formula  space group  system  functional  remark  Seebeck coefficient S at T = 900 K and doping concentration 1e+18 cm⁻³ [μV/K]  Seebeck coefficient S at T = 900 K and doping concentration 1e+19 cm⁻³ [μV/K]  Seebeck coefficient S at T = 900 K and doping concentration 1e+20 cm⁻³ [μV/K]  Seebeck coefficient S at T = 900 K and doping concentration 1e+21 cm⁻³ [μV/K]
UBaSi2O8  Cmcm, No. 63  n-type conduction  HSE06 + spin-orbit coupling  The electrons are so heavy that they may hop rather than move in bands, which the calculation assumes  -916  -718  -520  -323